Simulation summary

According to r²SCAN with HSE06 band edges, an Al-on-Sn substitution in dolomite-type MgSn(BO3)2 (remark: further charges may be stable) has a 300 K emission peak width (FWHM) for capture of a CBM electron by the 0 charge state of 0.88 eV. At the r²SCAN with HSE06 band edges level, a Zn self-interstitial in β-zinc diphosphate (remark: further charges may be stable) shows a PL band width W(300 K) for hole capture by the 0 state of 0.77 eV. At the r²SCAN+rVV10 level, C3H4KN3OS3(101) surface (space group P-1) (top layer NS3, then C3H3N) shows a mean in-plane tensile surface stress of 0.0 N/m. According to r2SCAN, ZrMnRh2(001) surface (space group P4/mmm) (top layer ZrMn, then 2 Rh and, on the other side, top layer 2 Rh, then ZrMn) has an average surface energy of 2.51 J m-2 and a mean tensile surface stress averaged over in-plane directions of 1.2 N/m. According to r2SCAN, Y2IrPtSi4(011) surface (space group Amm2) (top layer a half-occupied layer of Y, then Y, Si and Ir) has a workfunction of 3.2 eV. At the r²SCAN+rVV10 level, the (101) surface of tetragonal CsAuI3 perovskite (space group I4/mmm) (ending in half a plane of Au over I) shows an outward displacement of the outermost Au atoms relative to the slab centre of -1.38 Å. According to r2SCAN, Tb3Mn3Ga2Si(10-10) surface (space group P-62m) (top layer a half-occupied layer of Tb, then Tb, Ga, Mn, TbMnSi and Mn and, on the other side, top layer a half-occupied layer of Tb, then Ga, Mn, TbMnSi and Mn) has an average surface energy of 1.60 J m-2 and a mean tensile surface stress averaged over in-plane directions of 1.3 N/m. At the r2SCAN level, SrBe13(100) surface (space group Fm-3c) (top layer Sr, then 2 Be and, on the other side, top layer 2 Be, then 2 Be and 5 Be) shows an average surface energy of 1.79 J m-2 and a mean tensile surface stress averaged over in-plane directions of 1.7 N/m. At the HSE06 level, a Cl-on-O substitution in orthorhombic-I zirconium dioxide (direct coordinates 0.13 0.71 0.37, Wyckoff symbol 8c) (remark: further charges may be stable) shows a (+/0) CTL above the VBM of 4.99 eV and a (+/0) CTL below the CBM of 0.39 eV. At the r2SCAN level, Y4Ni3Al(011) surface (space group Pmm2) (top layer Y, then Al and, on the other side, top layer Y, then Ni) shows an average surface energy of 1.47 J m-2 and a mean tensile surface stress averaged over in-plane directions of 0.4 N/m. According to r²SCAN with HSE06 band edges, C on P's site in Be2Si2AsP3 (space group C2) (site 2b at 0 0.23 0.5, in the growth that favours it most) has a charge-state 0 formation energy (EF at the VB maximum) of 2.33 eV and a charge-state -1 formation energy (EF at the VB maximum) of 2.39 eV. According to r²SCAN+rVV10, Ba2InAlSe5(010) surface (space group Cmc2_1) (top layer In, then Se, from the bulk band edges) has a valence band maximum below the vacuum level of 5.9 eV. According to r²SCAN with HSE06 band edges, a F-on-Se substitution in Cu2CdSiTeSe3 (space group Cm) (4b (0.36 0.28 0.22), allowed μi giving the lowest defect E_form) has a defect formation energy with EF halfway between the VBM and CBM of 1.49 eV. According to r²SCAN with HSE06 band edges, Sr on Ag's site in Ag2Ga2TeS3 (space group C2) (in the growth that favours it most) has a charge-state +1 formation energy (EF at the VB maximum) of 0.34 eV, a charge-state 0 formation energy (EF at the VB maximum) of 2.24 eV and a charge-state -1 formation energy (EF at the VB maximum) of 4.33 eV. According to r²SCAN+rVV10, InSb2S4Cl(20-1) surface (space group C2/m) (top layer Cl (out of Sb2Cl), then In, from the bulk band edges) has a valence band maximum below the vacuum level of 6.6 eV. At the r2SCAN level, the (001) surface of LaZn2AlGe (space group P4/nmm) (ending in La over Ge) shows a workfunction of 2.8 eV. At the r²SCAN with HSE06 band edges level, a Zr-on-Y substitution in Y2ScInS6 (space group R3) (3a site, fractional coordinates 0, 0, 0, growth limit where the defect forms most readily) (remark: further charges may be stable) shows a charge-state +1 formation energy (EF at the VB maximum) of -1.57 eV. At the r2SCAN level, Ba2Pd4AgSb3(112) surface (space group P-4m2) (top layer PdSb, then Ba2Pd2AgSb) shows an outward displacement of the outermost Pd atoms relative to the slab centre of -0.46 Å and an outward displacement of the outermost Sb atoms relative to the slab centre of -0.05 Å. According to HSE06, a vacancy on the H sublattice in CsRb2CdH5 (space group I4/mcm) (direct coordinates 0 0 0, Wyckoff symbol 4c) (remark: further charges may be stable) has a (+/0) CTL above the VBM of 2.62 eV and a (+/0) CTL below the CBM of 1.17 eV. According to r²SCAN with HSE06 band edges, an O self-interstitial in SrMgB2O5 (space group P2_1/c) (remark: further charges may be stable) has a 300 K emission peak width (FWHM) for capture of a CBM electron by the -1 charge state of 0.99 eV. At the r²SCAN+rVV10 level, BaMnSi (space group Cmcm) shows a ΔEf of -0.4 eV per atom. At the HSE06 level, a S-on-Si antisite defect in tetragonal silicon disulfide (space group I-42d) shows a (−/2−) CTL above the VBM of 2.74 eV, a (−/2−) CTL below the CBM of 1.46 eV, a (2−/4−) CTL above the VBM of 4.20 eV and a (2−/4−) CTL below the CBM of 0.00 eV. At the r2SCAN level, epsilon-Cu3Sn(001) surface (space group Pmmn) (top layer Sn, then Cu) shows an E_surf of 0.9 J m-2. According to r2SCAN, AgAuF5(01-1) surface (space group P-1) (top layer F, then F and AgAuF, from the bulk band edges) has an E_vac − E_CBM of 7.4 eV.